Computed values

MoNTi(110) surface (I4₁md) (slab thickness = 4.4 Å) was studied in r2SCAN+rVV10 (remark: doubtful: it includes the strain energy of another functional's geometry), where its γ_surf equals 3.15 J/m^2.

Within HISS, CdGeO₆Te(11-20) surface (P312) (slab thickness = 7.6 Å) (remark: doubtful: it includes the strain energy of another functional's geometry) is found to have a γ_surf of 1.55 J/m^2.

Rh₅W(010) surface (Amm2) (slab thickness = 8.2 Å) was studied in r²SCAN, where its γ_surf equals 2.88 J/m^2.

Al₂CaCu₂(100) surface (I4/mmm) (slab thickness = 4.1 Å) was studied in LDA (remark: doubtful: it includes the strain energy of another functional's geometry), where its γ_surf equals 1.39 J/m^2.

Within optB86b-vdW, the (110) surface of Ta8Ag (I4/mmm) (13.6 Å film) (remark: doubtful: it includes the strain energy of another functional's geometry) is found to have a γ_surf of 3.01 J/m^2.

The (100) surface of HfTaAu (P4/nmm) (6.9 Å film) was studied in mBEEF (remark: doubtful: it includes the strain energy of another functional's geometry), where its γ_surf equals 2.20 J/m^2.

The (001) surface of U2RhC2 (I4/mmm) (12.3 Å film) was studied in PBEsol+SOC, where its γ_surf equals 2.30 J/m^2.

The (11-20) surface of Cu2Al3 (P-3m1) (4.1 Å film) was studied in GGA-PBEsol, where its γ_surf equals 1.17 J/m^2.